CuZnHgBS4 (space group I-4)
functional: SevenNet-l3i5 (machine-learned potential)
remark: doubtful: the cell and its end members may not have kept one structure
energy of mixing from CuHg2BS4 and CuZn2BS4 in the I-4 structure: -3.596 meV/atom